A Mg dopant on a Ga site paired with the Ga vacancy in wurtzite GaN (total magnetic moment 2 μB for q = -2 and 1 μB for q = -3) was studied in HSE (remark: the pair isn't bound at some charges; such values missed their lab check), where its spectral width of the emission at T = 0 K (h⁺ capture, initial q = -3) equals 0.36 eV. A Si dopant on a Hf site paired with H at an interstitial site in monoclinic HfO2 (total magnetic moment 0 μB for q = +1 and 1 μB for q = 0) was studied in HSE (remark: one charge is never the lowest (negative U); one vibration describes it poorly; the host also self-traps holes; such values missed their lab check), where its spectral width of the emission at T = 0 K (h⁺ capture, initial q = 0) equals 0.51 eV. A N dopant on an O site in anatase (TiO2) (total magnetic moment 2 μB for q = +3 and 1 μB for q = +2, metastable configuration at q = +2) was studied in HISS (remark: one charge is never the lowest (negative U); the host also self-traps holes; such values missed their lab check), where its spectral width of the emission at T = 0 K (h⁺ capture, initial q = +2) equals 0.65 eV. A Pd dopant on a Zr site in monoclinic ZrO2 (space group P2_1/c, monoclinic) (total magnetic moment 0 μB for q = 0 and 1 μB for q = -1) was studied in HISS (remark: the host also self-traps holes; such values missed their lab check), where its spectral width of the emission at T = 0 K (h⁺ capture, initial q = -1) equals 0.61 eV. Within HSE, Ga on Si's site next to vanadium (V, which isn't a vacancy) on Si's site in 4H-SiC (space group P63mc) (on the hexagonal site of Si and the quasi-cubic site of Si, net spin 0 μB at charge 0 and 1 μB at charge -1) (remark: such values missed their lab check) is found to have a 0 K emission peak width (FWHM) for capture of a CBM electron by the 0 charge state of 0.42 eV and a spectral width of the emission at T = 0 K (h⁺ capture, initial q = -1) of 0.41 eV. A C dopant on an O site paired with a F dopant on an O site in alpha-quartz SiO2 (total magnetic moment 0 μB for q = +1 and 1 μB for q = 0) was studied in DD-r2SCAN (remark: such values missed their lab check), where its 0 K emission peak width (FWHM) for capture of a CBM electron by the +1 charge state equals 0.69 eV and its spectral width of the emission at T = 0 K (h⁺ capture, initial q = 0) equals 0.64 eV.